Computed values

According to LAK on r²SCAN geometries, MgZnO2 (Pmc21) with Nb on 12.5% of the Mg sites (2.6×10²¹ cm⁻³) (ordered alloy, periodic array of neutral dopants, at the undoped r2SCAN lattice, no spin-orbit coupling) (remark: not checked against measurements) has an average energy above EV of the second-lowest majority-spin Nb d-derived level in the CB of 5.64 eV, a lower band edge of the next-to-lowest majority-spin Nb d level inside the conduction band, above EV of 5.15 eV, a top of the second-lowest majority-spin Nb d level in the conduction band above the valence band edge of 7.45 eV, a niobium (Nb) d level filling, second-lowest majority-spin level in the conduction band of 0.0 % and an on-site Nb contribution to the second-lowest majority-channel Nb d state in the conduction band of 56 %.